Calculated properties

formula  case  functional  remark  result
Br-covered W(110) (0.9 Br atoms per nm² on the terrace)  etch step *WBr + *Br → WBr2(g) (the W is an adatom, and takes Br from the terrace), cell area 1.13 nm²  RPBE//r²SCAN+rVV10  not checked against measurements; a higher saddle may lie on the way  activation energy of the reverse reaction, measured from the adsorbed products 0.56 eV
O vacancy near the o-Hf0.5Zr0.5O2(100)/a-SiO2 interface  0.3 Å into the orthorhombic Hf0.5Zr0.5O2 from interface 1, total charge 0, reaction: the O vacancy + H2 → 2 H on its cations  hybrid DFT (HSE06)  one path at one site in one model; the bonds that change differ from those named; not checked against measurements  reverse energy barrier 1.72 eV
a regular Hf-O bond near the interface of HfO2/nitrided SiO2 on Si(001)  1.1 Å into the amorphous SiO2 from interface 2, the first interface of SiO2 with HfO2, total charge 0, reaction: Hf-O + H2O → Hf-OH + H-O  DFT (r2SCAN)  one path at one site in one model; the end is hardly a minimum; no saddle lies above both ends; not checked against measurements  reverse energy barrier 0.00 eV
β-Si3N4(0001) surface with 6.0 NH2 and 6.0 NH groups per nm²  etch step (*N)SiF3 + H2O(g) + H2O(g) → *NH + H2O(g) + SiF3(OH)(g) (H2O breaking the last Si-N back bond, with a second H2O as the proton's relay; once the site has reacted with 2 HF; the site also has a dative bond), cell area 1.50 nm²  HSE06-D3(BJ)//r²SCAN+rVV10  r2SCAN+rVV10 missed its lab check on barriers; a higher saddle may lie on the way; other bonds change too; the by-product is still bonded; the reference surface relaxed to a lower form  activation energy of the reverse reaction, measured from the adsorbed products 1.57 eV; largest cumulative energy rise from any state to a later one on the reaction and desorption pathway 1.38 eV
Si(100)-(2×1) with one OH and one H on each dimer, all OH on the same side of the dimer row  etch step (*Si)2(*SiH)Si(OH) + HF(g) + HF(g) → (*Si)2(*SiH)SiF + HF(g) + H2O(g) (HF replacing OH, with a second HF as the proton's relay), cell area 1.18 nm²  r²SCAN+rVV10  this method missed its lab check on barriers; a barrierless path may exist; a higher saddle may lie on the way; the saddle covers only a later part of the step; the saddle covers only part of the step  activation energy of the reverse reaction, measured from the adsorbed products 0.53 eV
an O vacancy near the interface of amorphous Al2O3 on amorphous In3GaZn2O8  1.3 Å into the amorphous Al2O3 from interface 1, total charge +1, reaction: H in the O vacancy → the vacancy + H on a nearby anion  hybrid DFT (HSE06)  one path at one site in one model; an end point may not be fully relaxed; not checked against measurements  reverse energy barrier 1.13 eV
H-covered AlN(0001)  reaction GaCH3(g) + H* → GaH(CH3)* (insertion in a surface bond) at a surface Al atom, H on three top atoms in four, 1.00 nm² cell  ωB97M-V//r²SCAN+rVV10  not checked against measurements; other bonds change too; the saddle may be that of another motion  barrier for the reverse reaction 1.53 eV
near-interface V_O, amorphous HfO2 on 1L WSe2  2.0 Å into the amorphous HfO2 from interface 1, total charge 0, reaction: the O vacancy + H2 → 2 H on its cations  r²SCAN+rVV10  one path at one site in one model; the H2 is bound to the site; a doubtful saddle; no saddle lies above both ends; not checked against measurements  reverse energy barrier 1.71 eV
missing O atom near the interface of amorphous HfO2 with amorphous In3GaZn2O8  2.0 Å into the amorphous HfO2 from interface 1, total charge +1, reaction: H in the O vacancy → the vacancy + H on a nearby anion  hybrid DFT (HSE06)  one path at one site in one model; the products have a lower arrangement; not checked against measurements  reverse energy barrier 0.45 eV; reaction energy ΔEr (EFS − EIS) 1.47 eV
threefold-coordinated Si atom with one dangling bond and three N neighbours, near the interface between Si3N4 and the polar faces of Al0.25Ga0.75N  5.1 Å into the amorphous Si3N4 from interface 2, the N face, (000-1), of Al0.25Ga0.75N against Si3N4, total charge +1, reaction: Si-H + H on an anion → bare Si + H2  DFT (r2SCAN)  one path at one site in one model; the H2 is bound to the site; not checked against measurements  reverse energy barrier 0.59 eV
threefold-coordinated Ga atom with one dangling bond and three N neighbours, near the interface between SiO2 and the polar faces of GaN  0.7 Å into the GaN from interface 1, the Ga face, (0001), of GaN against SiO2, total charge 0, reaction: Ga-H + H′2 → Ga-H′ + HH′  hybrid DFT (HSE06)  one path at one site in one model; an end point may not be fully relaxed; more than one step, with one saddle converged; the path dips below its end; not checked against measurements  reverse energy barrier 1.07 eV
a Si dangling bond (backed by two C and one N) near the interface of nitrided SiO2 on 4H-SiC(11-20)  0.6 Å into the 4H-SiC from interface 2, total charge 0, reaction: Si• + H2O → Si-OH + H  r²SCAN+rVV10  one path at one site in one model; the bonds that change differ from those named; an end point may not be fully relaxed; not checked against measurements  reverse energy barrier 0.79 eV
nitrogen vacancy near the Al2O3/GaN(0001) interface  0.9 Å into the GaN from interface 2, the N face, (000-1), of GaN against Al2O3, total charge +2, reaction: H in the N vacancy → the vacancy + H on a nearby anion  DFT (r2SCAN)  one path at one site in one model; the products have a lower arrangement; not checked against measurements  reverse energy barrier 0.31 eV; reaction energy ΔEr (EFS − EIS) 1.70 eV
α-cristobalite SiO2(101) with 4.9 single silanols per nm²  etch step (*NH)3SiF + HCl(g) → (*NH)2SiClF + *NH2 (HCl breaking the Si-N back bond; NH in place of three of the site's O neighbours), 1.63 nm² cell  rev-vdW-DF2//r²SCAN+rVV10  r2SCAN+rVV10 missed its lab check on barriers; a higher saddle may lie on the way; the saddle covers only a later part of the step; the saddle covers only part of the step  energy barrier of the back reaction from an intermediate 0.19 eV
pristine TiN(100) surface  etch step *Ti + *NH2 + HF(g) → *Ti-F + NH3(g) (HF turning NH2 into NH3; once the site has reacted with 2 HF), cell area 1.16 nm²  RPBE//r²SCAN+rVV10  not checked against measurements; a barrierless path may exist; a higher saddle may lie on the way; its electronic state is in doubt; the saddle covers only a later part of the step; the saddle covers only part of the step  activation energy of the reverse reaction, measured from the adsorbed products 0.21 eV
H-covered (000-1) face of 4H-SiC  reaction H* + H* → H2(g) (recombinative desorption) at two neighbouring top atoms (C-H and C-H), surface supercell of 0.98 nm²  ωB97M-V//r²SCAN+rVV10  r2SCAN+rVV10 missed its lab check on barriers; a spin crossing wasn't calculated; its electronic state is in doubt  reverse reaction barrier relative to the adsorbed product state 0.57 eV
an O vacancy near the interface of amorphous HfO2 on amorphous SiO2  0.3 Å into the amorphous HfO2 from interface 1, total charge 0, reaction: the O vacancy + H2 → 2 H on its cations  DFT (r2SCAN)  one path at one site in one model; the H2 is bound to the site; not checked against measurements  reverse energy barrier 1.37 eV
As dangling bond (backed by one Al, one Ga and one In) near the interface of Al2O3 on As-terminated In0.5Ga0.5As(001)  1.0 Å into the In0.5Ga0.5As from interface 2, the lower As-terminated (001) face of In0.5Ga0.5As against Al2O3, total charge 0, reaction: As-H → bare As + H in a nearby bond  RPBE  one path at one site in one model; the bonds that change differ from those named; the products have a lower arrangement; not checked against measurements  reverse energy barrier 0.58 eV; reaction energy ΔEr (EFS − EIS) 0.72 eV
fluorinated monoclinic ZrO2(-111), with 18.0 F per nm²  etch step *ZrF5 + *O + HF(g) + HF(g) → *ZrF5-F + *O-H + HF(g) (HF splitting its H-F bond over ZrF5 and O, with a second HF as the proton's relay), 1.33 nm² cell  RPBE//r²SCAN+rVV10  not checked against measurements; a higher saddle may lie on the way; other bonds change too; the barrier may be largely the molecule's release from another site; the product isn't quite the equation's; the saddle covers only a later part of the step; the saddle covers only part of the step; the surface is metastable, as it has a lower form  activation energy of the reverse reaction starting from the adsorbed products 0.41 eV
near-interface N dangling bond back-bonded to three Ga atoms in Al2SiO5/GaN(0001)  1.1 Å into the GaN from interface 2, the N face, (000-1), of GaN against Al2SiO5, total charge 0, reaction: N• + H2 → N-H + H  HISS  one path at one site in one model; the released atom ends up bonded, not free; a doubtful saddle; no saddle lies above both ends; not checked against measurements  reverse energy barrier 0.96 eV
a Ga dangling bond (backed by three N) near the interface of SiO2 on the polar faces of Al0.25Ga0.75N  0.6 Å into the Al0.25Ga0.75N from interface 1, the metal face, (0001), of Al0.25Ga0.75N against SiO2, total charge 0, reaction: among the atoms of Ga• + HF, a step that breaks O-H and forms O-H  DFT (r2SCAN)  one path at one site in one model; a more direct path may be much lower; more than one step, with one saddle converged; not checked against measurements  reverse energy barrier 0.57 eV
m-HfO2(001), clean surface  etch step CCl4(g) → CCl3 (near the surface, with no covalent bond to it) + Cl (on 2 Hf), where the CCl3 is held as a cation (CCl4 breaking its C-Cl bond), cell area 1.06 nm²  r²SCAN+rVV10  not checked against measurements; the product is barely a minimum; the surface is metastable, as it has a lower form  reverse activation barrier, Ea,rev 0.02 eV
near-interface N dangling bond back-bonded to three Al atoms in Al2O3/Al0.25Ga0.75N(0001)  1.1 Å into the Al0.25Ga0.75N from interface 2, the N face, (000-1), of Al0.25Ga0.75N against Al2O3, total charge 0, reaction: N• + H2 → N-H + H  DFT (r2SCAN)  one path at one site in one model; the H2 is bound to the site; the released atom ends up bonded, not free; a doubtful saddle; no saddle lies above both ends; not checked against measurements  reverse energy barrier 0.66 eV
a regular Si-O bond near the interface of SiO2 on Si(001)  0.7 Å into the amorphous SiO2 from interface 1, total charge 0, reaction: among the atoms of Si-O + H2O, a step that breaks O-H and forms Si-O and O-H  r²SCAN+rVV10  one path at one site in one model; a more direct path may be much lower; not checked against measurements  reverse energy barrier 0.36 eV